Computed values

With SOGGA, we obtain for Zr12Ir2Te3Se (P-6) (remark: doubtful: it includes the strain energy of another functional's geometry) an energy of mixing from Zr6IrTe2 and Zr6IrSe2 in the P-62m structure of 5.267 meV/atom.